DFT results

1. ScCrAs2 (space group R-3m, no. 166): r2SCAN meta-GGA electrons per atom (filled shells, Sc 3d) 1.8, band centre from the Fermi level (filled shells, Sc 3d) -2.85 eV, electrons per atom (filled shells, Cr 3d) 4.9, band centre from the Fermi level (filled shells, Cr 3d) -2.49 eV, electrons per atom (filled shells, As 4s) 1.6, band centre from the Fermi level (filled shells, As 4s) -11.24 eV
2. YMoGe3 (space group P6_3/mmc, no. 194): r2SCAN meta-GGA permittivity at 633 nm (ε1) 15, permittivity at 633 nm (ε2) 18
3. Ba6MgAu2 (space group Immm, no. 71): r2SCAN meta-GGA states at the Fermi level 0.72 per eV per atom
4. C15H12FN3O (space group P2_1, no. 4): r2SCAN+rVV10 field gradient Vzz (O) -17.9 ×10²¹ V/m², field gradient's asymmetry (O) 0.26, quadrupole coupling size (O) 11.1 MHz, highest NQR line (O) 3.28 MHz, field gradient Vzz (F) 27.2 ×10²¹ V/m², field gradient's asymmetry (F) 0.23
5. Sr2CuTe2F2 (space group P-4m2, no. 115): r2SCAN meta-GGA permittivity at 633 nm (ε1) 3.1, permittivity at 633 nm (ε2) 0.22
6. Y4HfRh5 (space group P4/mmm, no. 123): r2SCAN meta-GGA formation energy -0.9 eV/atom
7. VCuZn6 (space group P4/mmm, no. 123): r2SCAN meta-GGA states at the Fermi level per eV per atom of its element (V 3d) 1.25, states at the Fermi level per eV per atom of its element (Cu 3d) 0.11, states at the Fermi level per eV per atom of its element (Zn 3d) 0.010
8. EuCl2 (space group Pnma, no. 62): r2SCAN+rVV10 bulk modulus 42 GPa
9. Co4Al (space group I4/m, no. 87): r2SCAN meta-GGA shear modulus 70.8 GPa, Young's modulus 188 GPa, Poisson ratio 0.33, density 7.69 g/cm³, hydrostatic bulk modulus 183 GPa, universal anisotropy index 5.3
10. Y2CoGe6 (space group Amm2, no. 38): r2SCAN meta-GGA states at the Fermi level per eV per atom of its element (Y 4d) 0.53, states at the Fermi level per eV per atom of its element (Co 3d) 0.99, states at the Fermi level per eV per atom of its element (Ge 4s) 0.018, states at the Fermi level per eV per atom of its element (Ge 4p) 0.26
11. HfFeRuAl (space group F-43m, no. 216): r2SCAN meta-GGA magnetic moment 0.0 μB/atom
12. Fr2SbCl5 (space group I4mm, no. 107): r2SCAN+rVV10 shifted to the HSE06 gap onset of direct absorption at 1 per μm 4.35 eV, computed onset above band gap 0.38 eV, onset of direct absorption at 10 per μm 4.39 eV, direct absorption at 589 nm 0.00 per μm, efficiency of an ideal solar cell 0.5 μm thick by direct absorption 0.0 %
13. MgPt15Zn4 (space group P4/mmm): r2SCAN meta-GGA electrons per atom (filled shells, Pt 5d) 9.0, band centre from the Fermi level (filled shells, Pt 5d) -3.35 eV, electrons per atom (filled shells, Zn 3d) 10, band centre from the Fermi level (filled shells, Zn 3d) -7.14 eV
14. MgFe4Sn6 (space group I-42m, no. 121): r2SCAN meta-GGA field gradient Vzz (Mg) 0.19 ×10²¹ V/m², field gradient's asymmetry (Mg) 0.89, quadrupole coupling size (Mg) 0.928 MHz, highest NQR line (Mg) 0.250 MHz, field gradient Vzz (Fe) -2.03 ×10²¹ V/m², field gradient's asymmetry (Fe) 0.85
15. PbZrO3 (space group Imma, no. 74): r2SCAN shifted to the HSE06 gap with spin–orbit coupling refractive index at 589 nm (along a) 2.50, refractive index at 589 nm (along b) 2.54, refractive index at 589 nm (along c) 2.53 [experimental value: PbZrO3 (Pbam): refractive index = 2.18 (at 589 nm, middle principal value), refractive index = 2.2 (at 589 nm, greatest principal value)]
16. LiCr3O8 (space group C2/m): r2SCAN+U magnetic moment 0.0 μB/atom
17. VHCl4 (space group C2/c, no. 15): r2SCAN+U+rVV10 site moments (V) 1.76 μB
18. Y3Mg2Au4 (space group Amm2, no. 38): r2SCAN meta-GGA states at Fermi level with spin-orbit coupling 0.65 per eV per atom
19. Ca2Pt3AgAl4 (space group P-4m2, no. 115): r2SCAN meta-GGA interband ε2 (0.5 eV) 113, interband ε2 (0.75 eV) 66, interband ε2 (1 eV) 42, interband ε2 (1.25 eV) 29, interband ε2 (1.5 eV) 22, interband ε2 (2 eV) 10
20. La2Se5 (space group Cmcm, no. 63): r2SCAN+rVV10 interband ε2 (0.5 eV) 14, interband ε2 (0.75 eV) 4.5, interband ε2 (1 eV) 2.7, interband ε2 (1.25 eV) 2.0, interband ε2 (1.5 eV) 1.7, interband ε2 (2 eV) 1.3
21. NiRhAl2 (space group P4/mmm): r2SCAN meta-GGA interband ε2 (0.5 eV) 48, interband ε2 (0.75 eV) 22, interband ε2 (1 eV) 12, interband ε2 (1.25 eV) 13, interband ε2 (1.5 eV) 9.7, interband ε2 (2 eV) 7.8
22. NaLiRhO3 (space group C2/m): HSE06 hybrid DFT computed band gap 1.1 eV
23. YMg4Ag (space group Pmma, no. 51): r2SCAN meta-GGA field gradient Vzz (Y) 4.38 ×10²¹ V/m², field gradient's asymmetry (Y) 0.38, field gradient Vzz (Ag) -0.81 ×10²¹ V/m², field gradient's asymmetry (Ag) 0.68
24. V3Fe (space group P4/mmm, no. 123): r2SCAN meta-GGA nearest neighbours (V–Fe) 2.53 Å, nearest neighbours (V–V) 2.56 Å